First-principles data

Within r2SCAN+rVV10, Li5AgBr6 (space group P3m1) is found to have a computed band gap of 2.96 eV.